DFT results

With r2SCAN meta-GGA, we obtain for the strontium–fluorine complex (SrLa–FO) in A-lanthanum sesquioxide (defect charge 0, at the O position coordinated by 6 lanthanum atoms at 2.73 Å) (remark: such values missed their lab check, which had only other elements) an average change in lanthanum 3d binding energy from its perfect-crystal value for 2 atoms 3.1 Å from the defect center (initial-state approximation) of 0.08 eV, an average change in lanthanum 3d binding energy from its perfect-crystal value for 2 atoms 3.2 Å from the defect center (initial-state approximation) of 0.03 eV and a La 3d XPS binding energy shift from the pristine host (initial-state approximation, one atom 4.2 Å away from the defect center) of 0.05 eV.